Calculated properties

According to HISS, the ThIrBi (110) surface (F-43m) (7.2 Å thick) (remark: doubtful: the k-points may have missed a band edge, or a crossing of bands) has a calculated electronic band gap of 0.18 eV.

According to r²SCAN+SOC, the PdTeI (001) surface (P4_2/mmc) (11.2 Å thick) (remark: doubtful: it includes the strain energy of another functional's geometry) has a surface energy γ of 0.14 J m⁻².

According to MACE-MPA-0+D3(BJ) (machine-learned potential), neutral interstitial H (H_i) in BaHfSe3 (Cmcm) (supercell size: 30 atoms, reference: pure elements) has a ΔE_f of 0.36 eV.

According to r²SCAN+rVV10, Ca2RuSi2 (C2/m) has a N(E) within ~0.2 eV of E_F of 0.482 states/eV per atom.

According to DFT-PBEsol, a substitutional Ag impurity at the Al site (Ag_Al) in orthorhombic perovskite scandium aluminate (1 out of 8) has a M_tot per cell of 2 Bohr magnetons and a highest spin moment of any atom of 0.771 Bohr magnetons.

At the DFT-PBEsol level, FePt4 (R-3m) shows a N(E) within ~0.4 eV of E_F of 1.111 states/eV per atom, a spin polarization ratio near the Fermi energy of -2.47 % and a highest spin moment of any atom of 2.944 Bohr magnetons.

At the MS-PBEl level, a sheet of TiSTe (R-3m) (1L nanosheet) (remark: doubtful: it includes the strain energy of another functional's geometry) shows a formation enthalpy of -1.06 eV/atom.

According to PET-OMat-S (machine-learned potential), Tl5BiSe4 (C2/m) (remark: without LO-TO splitting) has a maximum zone-center phonon frequency (no LO-TO splitting) of 140 cm⁻¹.